Calculated properties

Compound; System; Theory; Result
CH3 on the Ru(0001) surface at a trimethylenemethane precoverage of 2.9 nm⁻²; 1.02 nm² cell, tmm: trimethylenemethane; rev-vdW-DF2; "minimum bond length from adsorbed-species carbon to surface ruthenium 2.25 Å; d_max(C-H) within the adsorbate 1.12 Å"
CH2C(N)NC adsorbed on Al/Ru-terminated RuAl(110); -; rev-vdW-DF2; "minimum bond length from adsorbed-species carbon to surface ruthenium 1.86 Å; minimum bond length from adsorbed-species carbon to surface aluminum 2.51 Å; minimum bond length from adsorbed-species nitrogen to surface aluminum 1.86 Å; minimum bond length from adsorbed-species nitrogen to surface ruthenium 2.06 Å; d_max(C-N) within the adsorbate 1.42 Å; C–C bond distance in the adsorbate 1.42 Å"